Computed values

Antisite disorder in TiSi (space group Pnma) (long-range order parameter 0.75, where 1 is ordered and 0 random) was studied in GGA-PBEsol (remark: the lattice partly rebuilt itself on relaxing; a cell changed shape, which a film might not allow), where its RMS atomic displacement from lattice sites equals 0.46 Å and its largest principal strain against the perfect crystal at equal volume (in any cell, uncertain by up to 2 points) equals 3.8 %. Within GGA-PBEsol, N atoms randomly occupying interstitial sites in cubic AlNi (space group Pm-3m) (11.8 per 100 lattice sites) is found to have an electronic density of states at the Fermi energy, N(EF) of 0.36 states/(eV atom). Within harmonic transition-state theory on RPBE//rev-vdW-DF2, the reaction Ti(CH3)2Cp2* → Ti(CH2)(CH3)Cp2* + H* on Al-terminated Al3Ti(110) (remark: it probably has a faster way to split) is found to have a log10 of the site-normalized backward rate constant in s⁻¹ at unit coverages, 300 °C of 4.7 and a log10 of the reactive sticking coefficient at 300 °C of -18.8. the vapor-phase conversion of PtCl2(CO)2 into PtHCl3(CO)2 via HCl oxidative addition was studied in PBE0-D3(BJ)//ωB97X-D3(BJ) (remark: the same calculation in ωB97M-V missed its lab check on activation energies), where its ΔH‡(298 K) relative to separated reactants on the singlet surface equals 197.3 kJ/mol. (Y + Cl)-doped rutile TiO2 (8-f.u. cell, 1 Ti replaced with Y, 1 O replaced with Cl) (lowest arrangement found, stress-free, space group Cm, the ideal rutile cell's axes a ≤ b) was studied in DFT-LDA (remark: the same calculation in r2SCAN+rVV10 missed its lab check; the cell is polar, so this may be a frozen ferroelectric's response; undoped rutile TiO2 comes out much too soft), where its soft-mode frequency along the a axis equals 67 1/cm, its polar soft-mode frequency ωSM along b equals 67 1/cm, its polar soft-mode frequency ωSM along c equals 154 1/cm, its fractional soft-mode contribution to ε_ion along a equals 0.42, its soft-mode dielectric strength normalised to the sum over all polar phonons (E ∥ b) equals 0.35 and its fractional soft-mode contribution to ε_ion along c equals 0.16. Vacancy-mediated Co diffusion in tetragonal WSi2 (space group I4/mmm) (on Si's site, paired with a vacancy of Si) was studied in optB86b-vdW on r²SCAN geometries (remark: not checked against measurements; may not be converged with the cell's size; the lone guest isn't fully relaxed), where its vacancy–solute binding energy, positive for attraction equals -0.15 eV. Within r2SCAN meta-GGA, a Ga atom (with a share of the trapped electrons; neighbours O at 1.90, 1.91 and 1.92 Å; nearest metal Ga at 2.57 Å; 1.36 Å from the defect) at an O vacancy (charge 0; the missing O was bonded to 2 Ga and 1 Zn; nearest metals Ga at 1.4 Å, Ga at 1.7 Å, Zn at 2.0 Å, Zn at 3.0 Å and In at 3.2 Å) in amorphous mixed oxide of indium, gallium and zinc in the atomic proportions 2:1:2 (remark: not checked against measurements; a learned potential made the glass; with the core hole its sign may differ) is found to have an initial-state ΔBE(Ga 1s) vs. the Ga mean in the defect-free film of 0.45 eV and a Ga 1s BE shift (initial state only, same atom, defective minus pristine) of 0.27 eV. antipolar Hf0.5Zr0.5O2, orthorhombic, SG 61 (Pbca) (clamped to the polar phase's (001) plane at -1% biaxial strain, in its own lowest orientation, one quasi-random Hf16Zr16O64 cell) was studied in r²SCAN+rVV10, where its Hf effective coordination number equals 6.9, its mean bond length of hafnium atoms equals 2.130 Å, its Zr effective coordination number equals 6.8, its mean bond length of zirconium atoms equals 2.142 Å, its O effective coordination number equals 3.5 and its mean bond length of oxygen atoms equals 2.134 Å. Within rev-vdW-DF2, the reaction cyclo[C(CH2CH3)(SiH)CHCHCHCH]* → cyclo[C(CH2CH3)(Si)CHCHCHCH]* + H* on Si-terminated NiSi2(111) (remark: not checked against measurements) is found to have a ΔrE for separately adsorbed species of 0.13 eV. Within B2GP-PLYP-D3(BJ)//ωB97X-D3(BJ), H⁻ formation from gaseous GaHBr by electron-induced ion-pair dissociation, leaving GaBr⁺ (remark: not checked against measurements) is found to have a thermochemical threshold Eth(0 K) of 9.95 eV. Within optB88-vdW//rev-vdW-DF2, the reaction CH3CCCCH* → CH2CCCCH* + H* on Mo(110) (remark: not checked against measurements) is found to have a ΔrE for separately adsorbed species of 0.07 eV. the aqueous reaction in which the HO2⁻ anion oxidizes the silicon–germanium bond of the SiGe model cluster Si(OH)3-GeH3 (3 further explicit waters, etchant at 1 mol/L, multistep oxidation) was studied in ωB97M-V/SMD//B3LYP-D4 (remark: this method missed its lab check), where its ΔGRC relative to isolated reactants (T = 25 °C) equals -18.7 kJ/mol, its Gibbs energy of activation Δ‡G for TS1 measured from the isolated reactants (formation of the Si-O bond, 25 °C) equals 17.7 kJ/mol, its G_rel of the intermediate (adduct, 25 °C, separated reactants as reference) equals -1.5 kJ/mol, its free energy of the second transition state (formation of the Ge-O bond, cleavage of the Si-Ge and O-O bonds and hydrogen transfer) with respect to the isolated reactants at 25 °C equals 20.6 kJ/mol and its ΔG(separated reactants → product complex) at 25 °C equals -472.0 kJ/mol. SiH2Cl2(ads) on IrSi(011) (b < a < c setting) with outermost Si layer was studied in detailed balance with unit sticking on rev-vdW-DF2 (remark: this method missed its lab check on binding energies; some starts fell apart, so it may be short-lived), where its log10 of the rate constant for desorption in s⁻¹ at 200 °C equals 11.6, its log10 of the rate constant for desorption in s⁻¹ at 300 °C equals 12.3 and its log10 of the rate constant for desorption in s⁻¹ at 400 °C equals 12.8. V_O near the interface of SiO2 on Si0.5Ge0.5(001), Si0.5Ge0.5 lattice-matched in plane to Si (3.0 Å into the amorphous SiO2 from interface 2, at a site bonded to 2 Si) was studied in HSE06 hybrid DFT (remark: one site in one model; shallow levels aren't counted), where its stable charge state across the Si0.5Ge0.5 band gap equals 0.00 e. Within CCSD(T)//PBE0-D3(BJ), the gas-phase reaction MoCp(allyl)(CO)2 → MoCp(CO)2 + allyl (remark: not checked against measurements; a ground state's spin is unsure; the program warned about an electronic state) is found to have a bond dissociation energy at 298 K (as an enthalpy) of 353.7 kJ/mol. Interstitial O in CoAl (space group Pm-3m) (most stable site, O next to 2 Co and 4 Al, O taken from O2 gas) was studied in PBEsol on rescaled r²SCAN geometries (remark: not checked against measurements; run without spin, though r2SCAN would give the crystal moments), where its energy of solution ΔE_sol (ZPE not included) equals -0.10 eV and its energy of dissolution (r2SCAN ZPVE included) equals -0.08 eV.